Simulation summary

crystal & method & remark & thermal conductivity (Allen-Feldman, 300 K) [W/mK] & thermal diffusivity (300 K) [mm²/s] \\
\hline
amorphous (Al$_{2}$O$_{3}$)$_{0.481}$(PbO)$_{0.37}$(SiO$_{2}$)$_{0.148}$ & r2SCAN+rVV10 & a learned potential made the glass; this method failed its lab check; its conductivities tend to be low & 0.773 & 0.376 \\
amorphous (Al$_{2}$O$_{3}$)$_{0.281}$(B$_{2}$O$_{3}$)$_{0.158}$(CaO)$_{0.288}$(SiO$_{2}$)$_{0.273}$ & r2SCAN+rVV10 & a learned potential made the glass; this method failed its lab check; its conductivities tend to be low & 0.894 & 0.425 \\
amorphous Si95Ca5 oxynitride with 52% N & r2SCAN+rVV10 & a learned potential made the glass; this method failed its lab check; its conductivities tend to be low & 1.14 & 0.572 \\
amorphous (In$_{2}$O$_{3}$)$_{0.55}$(WO$_{3}$)$_{0.248}$(ZnO)$_{0.202}$ & r2SCAN+rVV10 & a learned potential made the glass; this method failed its lab check; its conductivities tend to be low & 0.716 & 0.294 \\
amorphous Ge$_{16}$As$_{18}$P$_{7}$Se$_{59}$ (at.%) & r2SCAN+rVV10 & a learned potential made the glass; this method failed its lab check; its conductivities tend to be low & 0.146 & 0.111 \\
amorphous Ge$_{21}$Te$_{50}$Se$_{29}$ (at.%) & r2SCAN+rVV10 & a learned potential made the glass; this method failed its lab check; its conductivities tend to be low & 0.126 & 0.107 \\
amorphous C52Si24H19O5 at 2.405 g/cm³ & r2SCAN+rVV10 & a learned potential made the glass; this method failed its lab check; its conductivities tend to be low & 0.923 & 0.478 \\
amorphous In$_{17}$As$_{21}$Te$_{9}$Se$_{53}$ (at.%) & r2SCAN+rVV10 & a learned potential made the glass; this method failed its lab check; its conductivities tend to be low & 0.163 & 0.118 \\
amorphous B$_{68}$H$_{27}$N$_{5}$ (1.881 g/cm3) & r2SCAN+rVV10 & a learned potential made the glass; the alloy has partly unmixed; this method failed its lab check; its conductivities tend to be low & 0.933 & 0.406 \\
amorphous HfO$_{2}$–TiO$_{2}$–ZrO$_{2}$ (51 mol% HfO$_{2}$, 35 mol% TiO$_{2}$, 14 mol% ZrO$_{2}$) & r2SCAN+rVV10 & a learned potential made the glass; this method failed its lab check; its conductivities tend to be low & 0.898 & 0.347 \\
amorphous (SiO$_{2}$)$_{0.565}$(MgO)$_{0.305}$(Al$_{2}$O$_{3}$)$_{0.13}$ & r2SCAN+rVV10 & a learned potential made the glass; this method failed its lab check; its conductivities tend to be low & 1.06 & 0.501 \\
amorphous Si$_{23}$As$_{17}$Te$_{60}$ (at.%) & r2SCAN+rVV10 & a learned potential made the glass; this method failed its lab check; its conductivities tend to be low & 0.117 & 0.103 \\
amorphous Ge13Sb9Te78 & r2SCAN+rVV10 & a learned potential made the glass; this method failed its lab check; its conductivities tend to be low & 0.136 & 0.120 \\
amorphous Si$_{16}$Te$_{11}$Se$_{73}$ (at.%) & r2SCAN+rVV10 & a learned potential made the glass; this method failed its lab check; its conductivities tend to be low & 0.130 & 0.105 \\
amorphous Ga$_{17}$Te$_{50}$S$_{33}$ (at.%) & r2SCAN+rVV10 & a learned potential made the glass; the alloy has partly unmixed; this method failed its lab check; its conductivities tend to be low & 0.151 & 0.117 \\
amorphous Hf91Zr9 oxynitride with 46% N & r2SCAN+rVV10 & a learned potential made the glass; this method failed its lab check; its conductivities tend to be low & 0.823 & 0.338 \\
amorphous Al58Si28Ca14 oxide & r2SCAN+rVV10 & a learned potential made the glass; this method failed its lab check; its conductivities tend to be low & 1.07 & 0.500 \\
amorphous Sb48Te35Se17 & r2SCAN+rVV10 & a learned potential made the glass; this method failed its lab check; its conductivities tend to be low & 0.165 & 0.137 \\
amorphous Ge$_{27}$Sb$_{18}$Te$_{55}$ (at.%) & r2SCAN+rVV10 & a learned potential made the glass; this method failed its lab check; its conductivities tend to be low & 0.157 & 0.128 \\
amorphous As$_{12}$Sb$_{19}$Te$_{38}$Se$_{31}$ (at.%) & r2SCAN+rVV10 & a learned potential made the glass; this method failed its lab check; its conductivities tend to be low & 0.145 & 0.118 \\
amorphous Sb55Te35Se10 & r2SCAN+rVV10 & a learned potential made the glass; this method failed its lab check; its conductivities tend to be low & 0.163 & 0.135 \\
amorphous C80H20 at 2.340 g/cm³ & r2SCAN+rVV10 & a learned potential made the glass; this method failed its lab check; its conductivities tend to be low & 1.60 & 0.847 \\
amorphous Ge37Sb24S39 & r2SCAN+rVV10 & a learned potential made the glass; this method failed its lab check; its conductivities tend to be low & 0.194 & 0.132 \\
amorphous Zr92La8 oxynitride with 12% N & r2SCAN+rVV10 & a learned potential made the glass; this method failed its lab check; its conductivities tend to be low & 0.998 & 0.403 \\
amorphous Ge$_{22}$Te$_{46}$Se$_{32}$ (at.%) & r2SCAN+rVV10 & a learned potential made the glass; this method failed its lab check; its conductivities tend to be low & 0.127 & 0.106 \\
amorphous (Y$_{2}$O$_{3}$)$_{0.442}$(Lu$_{2}$O$_{3}$)$_{0.225}$(HfO$_{2}$)$_{0.333}$ & r2SCAN+rVV10 & a learned potential made the glass; this method failed its lab check; its conductivities tend to be low & 0.796 & 0.337 \\
amorphous (Al$_{2}$O$_{3}$)$_{0.639}$(ZrO$_{2}$)$_{0.361}$ & r2SCAN+rVV10 & a learned potential made the glass; this method failed its lab check; its conductivities tend to be low & 1.28 & 0.515 \\
amorphous Ge26Te74 & r2SCAN+rVV10 & a learned potential made the glass; this method failed its lab check; its conductivities tend to be low & 0.128 & 0.111 \\
amorphous In57Zn29Al14 oxide & r2SCAN+rVV10 & a learned potential made the glass; this method failed its lab check; its conductivities tend to be low & 0.785 & 0.306 \\
amorphous C$_{33}$H$_{27}$Si$_{27}$N$_{13}$ (2.168 g/cm3) & r2SCAN+rVV10 & a learned potential made the glass; this method failed its lab check; its conductivities tend to be low & 0.823 & 0.444 \\
amorphous Ti45Zn31Ba15Ta9 oxide & r2SCAN+rVV10 & a learned potential made the glass; this method failed its lab check; its conductivities tend to be low & 0.776 & 0.318 \\
amorphous C$_{63}$Si$_{21}$N$_{16}$ (2.196 g/cm3) & r2SCAN+rVV10 & a learned potential made the glass; this method failed its lab check; its conductivities tend to be low & 1.17 & 0.685 \\